Computed values

compound	system	theory	remark	initial-state part of the Ti 2p3/2 shift (relative to the substrate's own line) [eV]
clean anatase TiO2(101)	surface Ti atom (bonded to 5 O, and to N of the adsorbate; 0.7 Å below the adsorbate-free surface's top heavy atom) beside intact adsorbed N2H4, 0.86 nm⁻² coverage	r²SCAN ΔSCF on r²SCAN+rVV10 geometries	less sure for a transition metal in a compound	-0.22